crystal & symmetry & case & functional & remark & result \\
\hline
Cl₂LiO₄Sb₃ & Amm2 & +1% biaxial strain in the (100) plane & HSE06 hybrid DFT & without LO-TO splitting & ω_max(Γ) 585 cm-1 \\
C₂ClFLa₂P₄ & Pm & - & GGA-PBEsol & - & atomic volume 20.8 A^3/atom \\
CsIO₃ & Pmn2₁ & - & GGA-PBEsol & doubtful & avg. NN distance rNN 2.097 angstrom \\
RuRhGa2 & P4/mmm & - & r2SCAN+rVV10 & - & density of states within about 0.2 eV of the Fermi energy 0.294 states/eV per atom; average vF 7.231 10⁵ m/s \\
VTa2NbC4 & Pmmm & - & GGA-PBEsol & - & atomic volume 10.5 A^3/atom \\
BaHgNaSb & F-43m & - & GGA-PBEsol & doubtful & ε∞ (isotropic average) 21.36; directionally averaged long-wavelength refractive index 4.621 \\
As₂PSc₆Se₃ & C2/m & +2.4% uniaxial strain along [100] & GGA-PBEsol & without LO-TO splitting & ω_max(Γ) 309 cm-1 \\
PdTa₄ & I4/mmm & - & EAM (force field) & - & minimum optical phonon frequency ω_min at the Γ point (imaginary modes negative) 81.86 cm-1 \\
OPt₂S & Fmmm & - & r2SCAN meta-GGA & - & vL (polycrystal) 4.257 km/s; aggregate shear-wave velocity VS 1.762 km/s; θD from the mean sound velocity 237.4 K \\
Ag₃C₆Li₂Na & R32 & - & r2SCAN meta-GGA & - & atomic volume 18.0 A^3/atom \\
AuSiAs & R3m & - & PET-OMAD-S (machine-learned potential) & - & minimum optical phonon frequency ω_min at the Γ point (imaginary modes negative) 87.55 cm-1 \\
Mo₂Ru & I4/mmm & - & PET-MAD-S 1.6 (machine-learned potential) & without LO-TO splitting & ω_max(Γ) 249 cm-1 \\
Cl₂Cs₂F₄Pt & I4/mmm & -2% uniaxial strain along [001] & r2SCAN+SOC & - & atomic volume 22.7 A^3/atom \\
AlAs₄In₂Sc & R3m & - & r2SCAN meta-GGA & - & atomic volume 27.0 A^3/atom \\
O₅Ta₂ & Cmmm & at 6 GPa & SevenNet-0 (machine-learned potential) & without LO-TO splitting & ω_max(Γ) 860 cm-1 \\
Cu₂LaO₄Y & P-3m1 & 1 + 1 superlattice & HSE06+BSE & doubtful & ground-state direct-exciton binding energy 0.952 eV; optical gap (lowest bright exciton) 3.300 eV; refractive index at 589 nm including excitonic effects 2.343 \\
MnS₄Ta & P2/m & - & HSE06 hybrid DFT & - & calculated bandgap 0.00 eV \\
AgBr₄CoCu & I-4 & - & SOGGA & - & net magnetization 0.43 Bohr magnetons per atom \\
AuCrTe₄ & P2/m & - & r2SCAN meta-GGA & not the ground state; without LO-TO splitting & ω_max(Γ) 231 cm-1 \\
HfO₄Sr₂ & Pbam & -1.5% biaxial strain in the (001) plane & r2SCAN+D3(BJ)-ATM & - & atomic volume 14.4 A^3/atom \\
SrIrCoSi2 & I-4m2 & - & r2SCAN meta-GGA & - & ΔEf -0.71 eV/atom \\
Al₃IrNiRhZr₃ & P-6 & - & GGA-PBEsol & - & electrical resistivity at 300 K 50.5 uOhm cm \\
Cd₃S₂Te & I-4m2 & - & r2SCAN meta-GGA & - & ΔEf -0.69 eV/atom \\
BaO₈SnV₂ & P-3m1 & - & PBEsol+U & - & calculated bandgap 3.32 eV \\